Simulation summary

formula & space group & case & theory & remark & net magnetization [Bohr magnetons per atom] \\
\hline
RbCrSe$_2$ & R$\bar{3}$m & (11$\bar{2}$0) slab, 5.7 Å thick & DFT-PBEsol & - & 0.54 \\
Fe$_2$Co$_5$PtNi$_4$ & P$\bar{1}$ & - & DFT-HSE06 & - & 1.66 \\
MnFe$_5$Ni$_4$ & P4mm & (110) slab, 6.9 Å thick & SOGGA & doubtful: the run may have ended in a false, metastable or unconverged electronic or spin state & 1.75 \\
Mn$_3$Sb$_2$ & R$\bar{3}$m & (10$\bar{1}$1) slab, 17.9 Å thick & DFT-PBEsol & doubtful & 0.73 \\
CrPd$_2$O$_6$ & C2/m & two-dimensional structure, 3-layer & DFT-HSE06 & - & 0.22 \\
TmMn$_2$Ge$_2$ & I4/mmm & - & DFT-r2SCAN & - & 1.83 \\
Fe$_7$Ga$_3$ & C2/m & (100) slab, 12.7 Å thick & DFT-PBEsol & - & 1.56 \\
Sc$_2$Co$_3$Ga & P6$_3$/mmc & (10$\bar{1}$0) slab, 12.9 Å thick & DFT-PBEsol & - & 0.12 \\
Ba3MnSb2O6 & P-3m1 & - & DFT-HSE06 & - & 0.38 \\
Ni2TbSi2 & I4/mmm, no. 139 & - & DFT-HSE06 & - & 1.26 \\
HfMnO$_4$ & P2/c & (010) slab, 15.4 Å thick & DFT-HSE06 & not the ground state & 0.50 \\
Sr2MnReSi2 & P-4m2 & - & N12 & - & 0.40 \\
LiUO3 & R3c & (11-20) surface, 8.1 Å film & DFT-HSE06 & - & 0.20 \\
Fe$_2$PtNi & R$\bar{3}$m & (10$\bar{1}$0) slab, 6.8 Å thick & DFT-PBEsol & - & 1.70 \\
Rh$_4$CoNi$_5$ & C2/m & (100) slab, 12.8 Å thick & HSEsol & doubtful: the run may have ended in a false, metastable or unconverged electronic or spin state & 1.19 \\
Ba$_3$IrO$_7$ & P4/mbm & - & DFT-PBEsol & - & 0.09 \\